Simulation summary

According to DFT-r2SCAN, a neutral La interstitial in LaRuIrP2 in P4/nmm (30-atom cell) has a maximum host-atom displacement Δr_max of 1.273 Å.
According to DFT-r2SCAN, neutral interstitial Cl in Cl6 K1 Li1 Mn1 in P312, No. 149 (calculated in a cell of 27 atoms) has a maximum host-atom displacement Δr_max of 0.227 Å.
At the DFT-r2SCAN level, a neutral C interstitial in Ti3Pd5 in Ibam (32-atom cell) shows a maximum host-atom displacement Δr_max of 0.464 Å.
At the DFT-r2SCAN level, the neutral H interstitial in Ga9 Sr1 Zn3 in P-1, No. 2 (calculated in a cell of 26 atoms) shows a maximum host-atom displacement Δr_max of 0.257 Å.
According to DFT-r2SCAN, the neutral H interstitial in F6 Rh1 Sr1 in R-3m, No. 166 (calculated in a cell of 24 atoms) has a maximum host-atom displacement Δr_max of 0.438 Å.
According to DFT-r2SCAN, neutral interstitial Si in Ca3 O1 Si1 in Pm-3m, No. 221 (calculated in a cell of 40 atoms) has a maximum host-atom displacement Δr_max of 1.162 Å.
At the DFT-r2SCAN level, the neutral C interstitial in Au1 Pd5 in C2/m, No. 12 (calculated in a cell of 36 atoms) shows a maximum host-atom displacement Δr_max of 0.129 Å.
According to r2SCAN+rVV10, the neutral F interstitial in Re2 S1 Se7 W2 in P1, No. 1 (calculated in a cell of 24 atoms) has a maximum host-atom displacement Δr_max of 0.193 Å.
At the DFT-r2SCAN level, the neutral Li interstitial in P5 Sc1 Y4 in I4/m, No. 87 (calculated in a cell of 30 atoms) shows a maximum host-atom displacement Δr_max of 0.223 Å.
At the DFT-r2SCAN level, the neutral N interstitial in Ir9 Sc2 Zr1 in P4/mmm, No. 123 (calculated in a cell of 24 atoms) shows a maximum host-atom displacement Δr_max of 0.110 Å.
According to DFT-r2SCAN, a neutral Si interstitial in Ge5Si in P2/m (72-atom cell) has a maximum host-atom displacement Δr_max of 0.107 Å.
According to DFT-r2SCAN, the neutral H interstitial in Cr1 Mg2 S8 Y3 in R-3m, No. 166 (calculated in a cell of 28 atoms) has a maximum host-atom displacement Δr_max of 1.810 Å.
At the DFT-r2SCAN level, the neutral Cu interstitial in vacancy-ordered double perovskite potassium hexachlorotitanate(IV) (calculated in a cell of 36 atoms) shows a maximum host-atom displacement Δr_max of 0.077 Å.
According to DFT-r2SCAN, the neutral O interstitial in beryllium dihydride (BeH2) in I-42d, No. 122 (calculated in a cell of 48 atoms) has a maximum host-atom displacement Δr_max of 1.078 Å.
According to DFT-r2SCAN, a neutral H interstitial in GeSi3C3Sn in P3m1 (48-atom cell) (remark: doubtful: the cells may differ in a second way, such as a distortion that only some of them made, so their differences needn't come from the stated change) has a maximum host-atom displacement Δr_max of 1.813 Å.
According to r2SCAN+D3(BJ), neutral interstitial I in Cl2 I1 V1 in Amm2, No. 38 (calculated in a cell of 32 atoms) has a maximum host-atom displacement Δr_max of 2.868 Å.